First-principles data

compound; space group; case; functional; remark; result
CaZnPb; P63mc; -; r2SCAN-L; -; electronic density of states near the Fermi level (within about 0.2 eV) 0.116 states/eV per atom
Bi2Se2Te; -; P-for-Se substitution (PSe) (6-fold site) in a sheet, on 1 of 14 sublattice sites; r2SCAN+rVV10; doubtful; work function 5.57 eV
Al5Pt4Rh; P4/m; -; PBEsol+DMFT; -; "maximum dynamically screened moment of a d shell in the paramagnetic state 0.062 Bohr magnetons; max. d-shell μ_inst 1.109 Bohr magnetons; quasiparticle mass enhancement factor m*/mb 1.026"
NiSr2Si3; Pmm2; Co-for-Ni substitution (CoNi), on 1 of 4 sublattice sites; r²SCAN; -; "unit cell dimension a 3.938 angstrom; unit cell dimension b 4.732 angstrom; unit-cell parameter c 7.136 angstrom; average distance from the dopant site to its 3 nearest neighbors 2.230 angstrom; atomic volume change ΔΩ/Ω0 -0.041 %"
Zr4HfC4; I4/m; -; r²SCAN; -; E_form -0.99 eV atom⁻¹
AgW; Cmme; (110) surface, 10.3 Å thick film; r²SCAN; -; computed bandgap energy 0.00 eV
YSi3; I4/mmm; Co-for-Si substitution (CoSi) (site 2 of 2), on 1 of 24 sublattice sites; BEEF-vdW; -; electronic density of states near the Fermi level (within about 0.4 eV) 0.372 states/eV per atom
ZnPd2V; P4/mmm; -; HSE; -; "electronic density of states near the Fermi level (within about 0.2 eV) 0.451 states/eV per atom; average Fermi velocity 5.204 10⁵ m/s"